Calculated properties

When AgCuS (copper silver sulfide) (space group Pnma) is calculated with DFT-r2SCAN, the ΔHf is -0.11 eV per atom.

We ran DFT-r2SCAN on zinc-blende CoO (space group F-43m) and found that its ΔHf is -1.12 eV per atom. Experimentally, CoO (cubic, Fm-3m) has a formation enthalpy of -239.3 kJ/mol (298 K).

When LiHfCo2H6 (space group Fm-3m) is calculated with DFT-r2SCAN, the ΔHf is -0.27 eV per atom.

When NiCr2O4 (nickel(II) chromite) (space group P2/m) is calculated with r²SCAN+U, the ΔHf is -1.94 eV per atom. As measured, NiCr2O4 (phase not stated) has a formation enthalpy of -328.42 kcal/mol, or -2.0345 eV/atom (298 K).

We ran DFT-r2SCAN on perovskite GdCoO3 and found that its ΔHf is -2.55 eV per atom.

We ran DFT-r2SCAN on Ca3ZnN4 (space group P4/mmm) and found that its ΔHf is -0.68 eV per atom.

We ran DFT-r2SCAN on Tl2PdBrF3 (space group Amm2) and found that its ΔHf is -1.48 eV per atom.

We ran DFT-r2SCAN on LaTaO4 (lanthanum orthotantalate) (space group Cmcm) and found that its ΔHf is -3.48 eV per atom.